Calculated properties

Crystal  Symmetry  Method  Interband ε2 (0.5 eV)  Interband ε2 (0.75 eV)  Interband ε2 (1 eV)  Interband ε2 (1.25 eV)  Interband ε2 (1.5 eV)  Interband ε2 (2 eV)
CaPd₄Si₄  P4₂/nmc  r²SCAN  28  37  31  30  24  22